PBE predicts that trigonal BaSrMg4Bi4 [P-3m1, #164] (2 + 2 superlattice) has a crystal density of 5.684 g/cm^3, a mean NN distance of 3.089 Å, a length of lattice vector a of 4.887 Å, a unit-cell edge length c of 32.71 Å, a mean Ba–neighbor distance (6 nearest neighbors) of 3.590 Å and a mean Sr–neighbor distance (6 nearest neighbors) of 3.468 Å.
PBEsol gives tetragonal Zr2NiPtGe2 [P-4m2, #115] (1 + 1 superlattice) a crystal density of 9.011 g/cm^3, a mean NN distance of 2.558 Å, a length of lattice vector a of 4.214 Å, a unit-cell edge length c of 6.034 Å, a mean Pt–neighbor distance (8 nearest neighbors) of 2.635 Å and a mean Ni–neighbor distance (8 nearest neighbors) of 2.549 Å.
PBEsol predicts that tetragonal BaSrW2O6 [P4/mmm, #123] has a crystal density of 8.921 g/cm^3, a mean NN distance of 2.158 Å, a length of lattice vector a of 4.002 Å, a unit-cell edge length c of 8.003 Å and a mean W–neighbor distance (6 nearest neighbors) of 2.001 Å.
r2SCAN gives tetragonal Re6GaIr [P4/mmm, #123] (1 + 1 superlattice) a crystal density of 19.60 g/cm^3, a mean NN distance of 2.728 Å, a length of lattice vector a of 3.882 Å, a unit-cell edge length c of 7.757 Å, a mean Ir–neighbor distance (12 nearest neighbors) of 2.730 Å and a mean Ga–neighbor distance (12 nearest neighbors) of 2.758 Å.